First-principles data

Compound & Space group & Functional & Remark & Excess enthalpy over a mechanical mixture of I4̄2m Ag₂HgSnS₄ and I4̄2m Ag₂HgSnSe₄ [meV per atom] \\
\hline
Ag₂HgSnSeS₃ & Cm & PBEsol+D3 & doubtful: it includes the strain energy of another functional's geometry & 0.501 \\